Simulation summary

Compound; Space group; Case; Functional; Elastic Debye temperature [K]
O3PbRu; P21/m, monoclinic; -; HSEsol; 299.0
AgTa; P4/mmm, tetragonal; -; DFT-HSE06; 251.9
Ru6Ti5W; Cmmm, orthorhombic; -; DFT-PBEsol; 458.4
RbK3I4; Cmmm; on the lattice of RbTl3I4; DFT-HSE06; 125.3
CuTi2Te4; C2/m; -; DFT-PBEsol; 245.4
Hf2InO7Y; Imma, orthorhombic; -; DFT-PBEsol; 456.6
AgSbTe2; Cmmm, orthorhombic; on the lattice of AuSbTe2; DFT-PBEsol; 190.8
Fe6PdPt; C2/m, monoclinic; C2/m order; MACE-MPA-0 (machine-learned potential); 290.5
AgAuCu2; P4/mmm, tetragonal; -; HSE12s; 214.6
FeNiPd; Imm2, orthorhombic; -; PET-OMat-S (machine-learned potential); 435.6
HNaSe; P21/m, monoclinic; -; DFT-HSE06; 195.0
AgAsSc2Se2; I-4m2, tetragonal; -; DFT-r2SCAN; 156.5
SrRh2SiGe; P4/nmm; -; DFT-PBEsol; 323.7
Ge3SiV4Zr4; Pm, monoclinic; -; DFT-PBEsol; 476.3
Cu5Fe3; P2/m, monoclinic; -; MACE-MPA-0 (machine-learned potential); 357.9
C5Ti2WZr2; R-3m, rhombohedral; R-3m order with 25% unlike pairs; DFT-PBEsol; 734.6